First-principles data

DFT-LDA gives the (100) surface plane of ordered Si$_{0.5}$Ge$_{0.5}$C in P-4m2 (film thickness: 11.0 Å, termination: H) a calculated bandgap of 1.8 eV. PBE0@PBE predicts that β-Li$_{5}$AlO$_{4}$ has a calculated bandgap of 7.6 eV. GGA-PBE predicts that the (11-20) surface plane of LiNbO3-type LiTaO$_{3}$ (slab thickness = 7.8 Å) has a calculated bandgap of 3.1 eV. In the lab, bulk LiTaO3 (R3c) shows a band gap of 4.7 eV. GGA-PBEsol gives the (0001) surface of Li3Al2 in R-3m (14.0 Å film) a calculated bandgap of 0.0 eV. GW (G0W0 from PBE) gives zinc blende GaN in F-43m a calculated bandgap of 2.5 eV. As measured, it has a band gap of 3.3 eV (zincblende, 0 K, direct). HSE gives the (100) surface plane of ordered Al$_{0.2}$Sc$_{0.8}$N in I4/m (slab thickness = 13.9 Å) a calculated bandgap of 1.5 eV. PBE0@PBE gives ZrO2 in Pca21 a calculated bandgap of 6.6 eV. Measurements on ZrO2 (phase not stated) find a band gap of 5.6 eV. HSE06@PBE gives BaTeS$_{2}$ in P-42$_{1}$m a calculated bandgap of 2.0 eV. HSE predicts that ordered Sc$_{0.25}$In$_{0.25}$Ga$_{0.5}$BN$_{2}$ in C2 has a calculated bandgap of 3.7 eV. GGA-PBE predicts that the (11-20) surface plane of ScAlO$_{3}$ in R3c (slab thickness = 10.2 Å) has a calculated bandgap of 3.9 eV. DFT-LDA gives a two-dimensional (2D) nanosheet of Sc$_{2}$BiSbSe$_{4}$Te$_{2}$ in Cm (1L) a calculated bandgap of 1.4 eV. PBE0@PBE predicts that the (010) surface plane of Ga$_{2}$AlSb$_{3}$ in Imm2 (slab thickness = 19.5 Å) has a calculated bandgap of 1.7 eV.